{"compound": "α-cristobalite SiO2(101) with 4.9 single silanols per nm²", "system": "gain peak (mostly the O-H stretch of OH bonded to Si) in the infrared difference spectrum (after less before, reacting groups only, field normal to the surface, 20 cm-1 line width) of the step O-HfBr3* + H2O → O-HfBr2(OH)* + HBr (earlier: HfBr4 binds at O-H and loses Br as HBr), 1.6 nm² cell", "method": "r2SCAN+rVV10", "remark": "such values missed their lab check in r2SCAN+rVV10; the product may have lower forms", "harmonic wavenumber [cm^-1]": 3794}